YWN2 (Pnma) / DFT (r2SCAN) (remark: without scattering by electrons; metallic, and in good metals electrons carry most of the heat; the lattice part leaves out scattering by electrons, so may be too high) / lattice thermal conductivity along a at 300 K by the Boltzmann equation in r2SCAN 17.79 W/(m K) / lattice thermal conductivity along b at 300 K by the Boltzmann equation in r2SCAN 34.59 W/(m K) / lattice thermal conductivity along c at 300 K by the Boltzmann equation in r2SCAN 16.99 W/(m K) / mean lattice thermal conductivity with one isotope of each element at 300 K by the Boltzmann equation in r2SCAN 23.58 W/(m K) / lattice thermal conductivity in its best direction at 300 K by the Boltzmann equation in r2SCAN 34.59 W/(m K)
NbTe3 (Cmcm) / r²SCAN, from the Fermi surface / mean plasma frequency 3.13 eV
CdBr2 (P63mc) / r²SCAN+rVV10 / lattice thermal conductivity along a at 300 K by the Boltzmann equation in r2SCAN 2.33 W/(m K) / lattice thermal conductivity along b at 300 K by the Boltzmann equation in r2SCAN 2.33 W/(m K) / lattice thermal conductivity along c at 300 K by the Boltzmann equation in r2SCAN 0.64 W/(m K) / free path beyond which half of the heat is carried at 300 K by the Boltzmann equation in r2SCAN 16.2 nm / mean lattice thermal conductivity with one isotope of each element at 300 K by the Boltzmann equation in r2SCAN 1.77 W/(m K) / share of the heat-carrying phonons' scattering that is by four-phonon collisions at 300 K by the Boltzmann equation in r2SCAN 11.1 %
kesterite Cu2BeSnSe4 / r²SCAN+rVV10 / shear modulus 31 GPa / Young's modulus 81 GPa
beta-molybdenum digermanide / phonons alone in r²SCAN, at 300 K / mean free path of electrons at 300 K in r2SCAN, with any correction for spin-orbit coupling 22.6 nm / phonon-limited resistivity at 300 K in r2SCAN, with any correction for spin-orbit coupling 27.13 μΩ cm
BiScTe3 (R3m) / hybrid DFT (HSE06) (remark: without spin-orbit coupling) / calculated band gap 1.31 eV
half-Heusler TaRuSb / DFT (r2SCAN) / formation energy -0.47 eV per atom
Cu23Ag17 (P1) / DFT (r2SCAN) / formation energy 0.12 eV per atom
ThTc2Si2 (I4/mmm) / DFT (r2SCAN) / density 9.04 g/cm³ / energy above competing phases -1 meV/atom / cohesive energy 6.25 eV/atom / states at Fermi level 0.89 per eV per atom
PrAg2Sn2 (I4/mmm) / r²SCAN+rVV10 / bulk modulus 79 GPa
ilmenite-type zinc metagermanate / r²SCAN+rVV10 / net magnetic moment 0.00 μB per atom
ScZrRhSi2 (C2/m) / DFT (r2SCAN) / ratio of the second-greatest to the greatest of the three principal plasma energies 0.92 / share of sunlight that a flat surface absorbs 49 % / transmittance of daylight through a film 10 nm thick 25 % / plasmonic quality −ε1/ε2 at 633 nm 0.00 / reflectance at 633 nm 51 % / contrast of the reflectance between polarisations at 633 nm 3 points
Mg3V2O8 (magnesium orthovanadate) (Cmce) / DFT (r2SCAN) / bulk modulus 121 GPa
BaLa2O4 (Fd-3m) / DFT (r2SCAN) / volume 20.6 Å³ per atom
Ca2Pd3Ge (R-3m) / DFT (r2SCAN) / density 6.99 g/cm³ / energy above competing phases -17 meV/atom / cohesive energy 4.20 eV/atom / states at Fermi level 0.26 per eV per atom
Pt2InTe3 (P-3m1) / DFT (r2SCAN) / width of the hyperbolic range of photon energy 0.00 eV / chroma C* 0.4 / lightness L* 79 / redness a* 0.00 / yellowness b* 0.0 / least plasma energy over polarisations 2.24 eV
AuInO2 (P6_3/mmc), temperature: 300, mass of: O, mass: 26.0 / Boltzmann equation in the hybrid HSE06, with O's mass set to 26 / share of the lattice thermal conductivity that is tunnelling between modes at 300 K by the Boltzmann equation in HSE06, with one element's mass changed 0.59 % / share of the heat-carrying phonons' scattering that is by four-phonon collisions at 300 K by the Boltzmann equation in HSE06, with one element's mass changed 8.9 % / free path beyond which half of the heat is carried at 300 K by the Boltzmann equation in HSE06, with one element's mass changed 116.2 nm / lattice thermal conductivity along a at 300 K by the Boltzmann equation in HSE06, with one element's mass changed 16.74 W/(m K) / lattice thermal conductivity along b at 300 K by the Boltzmann equation in HSE06, with one element's mass changed 16.74 W/(m K) / lattice thermal conductivity along c at 300 K by the Boltzmann equation in HSE06, with one element's mass changed 33.37 W/(m K)
defect chalcopyrite zinc indium selenide / derived from AMSET without the carriers' screening of phonons (r²SCAN's bands fitted to HSE06's, with spin-orbit coupling), and from the phonons' Boltzmann equation (r²SCAN) / peak figure of merit with electrons at 600 K for the lattice scaled from 300 K 0.095
WC-type hafnium nitride / DFT (r2SCAN) / shear modulus 158 GPa / Young's modulus 392 GPa [measured: HfN (cubic, Fm-3m): shear modulus 202 GPa; HfN (rock salt, Fm-3m): Young's modulus 411 GPa]
Ca5Au2N4 (P4/ncc) / DFT (r2SCAN) / bulk modulus 72 GPa
MgScO(BO3) (Pnma) / DD-r²SCANH / excess of the least direct gap over the band gap by DD-r2SCANH 0.00 eV
MnGe2Se4 (Pnma) / DFT (r2SCAN) / net magnetic moment 0.00 μB per atom
Bi4O7(0 1 0) slab (P-1) / r²SCAN+rVV10 / surface energy 0.77 J/m²
Sr3TaAs3O(0 0 1) slab (Pnma) / r²SCAN+rVV10 / surface energy 0.49 J/m²